DFT (PBEsol) run on Si7C (C2/m) finished: density of states within about 0.4 eV of the Fermi level = 0.103 states/eV per atom
DFT (PBE) run on ordered Ba0.5Sr0.5Si2 (#119), (001) in-plane biaxial strain of +1.5%, no out-of-plane cell relaxation finished: density of states within about 0.2 eV of the Fermi level = 0.310 states/eV per atom
DFT (PBEsol) run on Au4NF (I-4m2) finished: volume = 16.5 Å³ per atom
DFT (PBE) run on tungsten chromium oxide WCrO4 (#65), +0.5% uniaxial strain parallel to [001] finished: largest spin moment on one atom = 2.684 μB, energy relative to the unstrained cell = 0.190 meV/atom, uniaxial stress, positive in tension = 1.029 GPa
PET-OMat-S (machine-learned potential) run on hafnium titanium aluminum nitride HfTi3AlN3 (#187), +2% uniaxial strain parallel to [11-20] finished: volume = 12.2 Å³ per atom
DFT (LDA) run on CuInGeS4 (#82), -2.4% isotropic strain within the (001) plane finished: hole mass (harmonic mean over directions) = 0.374 m_e, energy relative to the unstrained cell = 3.597 meV/atom, mean in-plane stress, positive in tension = -1.170 GPa
DFT (PBEsol) run on Cu2InAlO4 (P-6m2), +2% uniaxial strain along [0001] finished: lattice constant a = 3.046 Å, lattice constant c = 23.54 Å, density = 5.844 g/cm³, mean distance to the nearest neighbour = 1.915 Å, shortest distance from Cu to its first shell of neighbours = 1.860 Å, longest distance from Cu to its first shell of neighbours = 1.871 Å
DFT (PBE) run on ordered In1.25Ga0.75O3 (#1), +2% isotropic strain within the (001) plane finished: longest distance from In to its first shell of neighbours = 2.356 Å, strain normal to the (001) plane = -2.041 %
RPBE run on hafnium molybdenum nitride HfMoN2 (#187) finished: density of states within about 0.2 eV of the Fermi level = 0.600 states/eV per atom, mean Fermi velocity = 2.901 10⁵ m/s
DFT (r2SCAN) run on Ta-Mo compound TaMo7 (#12), pressure: 16 GPa finished: lattice constant a = 5.404 Å, lattice constant b = 8.809 Å, lattice constant c = 5.388 Å, density = 11.71 g/cm³, mean distance to the nearest neighbour = 2.684 Å, shortest distance from Ta to its first shell of neighbours = 2.694 Å
AM05 run on Ni-Zn-Ga compound NiZnGa2 (#164), pressure: 6 GPa finished: calculated band gap = 0.00 eV
PET-OMat-S (machine-learned potential) run on InBPSb (#160) finished: bulk modulus = 68 GPa